First-principles data

We ran PBE+D3 on InB2P3 (R3) (+2% biaxial strain in the (11-20) plane, other dimensions held) and found that its CBM effective mass is 0.41 m_e.

When ordered Zr0.25Ti0.75O2 (P-4m2, No. 115) is calculated with r2SCAN, the volume is 12.2 Å3/atom.

When TaInSe2 (P-6m2) (+3% shear strain between [0001] and [1-100]) is calculated with PBE, the theoretical E_gap is 0.00 eV.

We ran PBE+D3(BJ) on AgAsO2 (P4mm) and found that its volume is 13.1 Å3/atom.

When CuPt-ordered GaP0.5As0.5 is calculated with PBE+SOC, the theoretical lowest direct band-gap energy E_dir is 0.975 eV. In the lab, GaP0.5As0.5 (alloy, F-43m) shows a smallest direct gap of 2.04 eV (polycrystal, 1e+17 carriers per cm³, 300 K, electroreflectance).

We ran PBEsol on CoNi2TiAl4 (Pmmm, No. 47) (at the lattice parameters of CoNi2CuAl4) and found that its mean nearest-neighbour (NN) spacing is 2.449 Å and its mean Ti-site bond distance (CN = 8) is 2.587 Å.

When K2LiMnF6 (I4/mmm) is calculated with PBE+U, the max. atomic spin moment ms is 3.810 Bohr magnetons.

We ran GW (G0W0 from LDA) on KMgSb (P4/nmm, No. 129) and found that its theoretical E_gap is 2.06 eV.

We ran PBE on WMoCSi (P3m1, No. 156) ((0001) in-plane biaxial strain of +1%) and found that its volume is 12.8 Å3/atom.

When Hf4ZrCN4 (R3m, No. 160) (under uniaxial strain of +2.4% in the [1-100] direction) is calculated with PET-OMat-S (machine-learned potential), the strain-induced change in total energy is 7.027 meV atom⁻¹ and the uniaxial stress (tension positive) is 7.845 GPa.

When Na6CSe (P-6m2, No. 187) is calculated with PBE+D3(BJ), the DOS near EF (about ±0.2 eV) is 0.220 states/eV per atom.

When ordered PbZr0.5Ti0.5O3 (P4mm, No. 99) (under uniaxial strain of -0.8% in the [100] direction) is calculated with PET-OMat-S (machine-learned potential), the strain-induced change in total energy is 0.407 meV atom⁻¹ and the uniaxial stress (tension positive) is -1.121 GPa.

When TlBiS2 (R-3m) is calculated with PBE, the min. optical phonon freq. at Γ (imag. as negative) is 37.34 cm⁻¹.

We ran PBEsol on Co3PtNi8 (C2/m) and found that its volume is 10.9 Å3/atom.

When Hf3VO8 (P-4m2) (at 6 GPa) is calculated with PBEsol, the volume is 10.1 Å3/atom.

When B2 CoFe (Pm-3m) is calculated with MEAM (force field), the vL (polycrystal) is 6.321 km/s, the transverse sound velocity vt of the polycrystalline aggregate is 3.191 km/s and the θD from the mean sound velocity is 469.5 K.